First-principles data

[GLLB-SC] Ti2ZrHfO8 (space group Pm, #6), +1.6% biaxial strain in the (001) plane: CBM effective mass = 1.34 mₑ